First-principles data

* β-Si3N4, carbon-for-silicon substitution (C_Si), charge +1, Cs symmetry, local vibrational mode: the highest of 2, mainly a stretch of N-C: r2SCAN meta-GGA KE(defect C)/KE(mode) 0.62, fraction of the mode's kinetic energy on one N atom 1.38 Å from the defect C atom 0.23, KE(N)/KE(mode) for N at 1.41 Å from defect C (higher ratio of 2 such atoms) 0.03, fraction of the mode's kinetic energy on an N atom 1.41 Å from the defect's C (smaller fraction of 2 such atoms) 0.03, polar angle θ of the displacement relative to c (defect C) 89 °
* α-quartz SiO2 in No. 154, copper in an interstitial position adjacent to a boron-for-silicon substitution (Cu_i–B_Si), charge 0, C1 symmetry, local vibrational mode: the 2nd highest of 4, in a phonon gap: r2SCAN meta-GGA KE(defect B)/KE(mode) 0.38, largest single-atom fractional contribution to the kinetic energy of the mode among 3 nearby silicon atoms 0.16, squared amplitude of the normalised mass-weighted eigenvector on a nearby Si atom (2nd largest value among 3 such atoms) 0.10, fraction of the mode's kinetic energy on one O atom 1.42 Å from the defect B atom 0.09, fraction of the mode's kinetic energy on one O atom 1.43 Å from the defect B atom 0.06, fraction of the mode's kinetic energy on one O atom 1.54 Å from the defect B atom 0.04